{"compound": "(110)-oriented rock salt NSc surface", "system": "11.2 Å thick film", "method": "RPBE", "theoretical band gap [eV]": 0.0, "experimental value": "bulk NSc (Fm-3m): band gap = 0.9 eV"}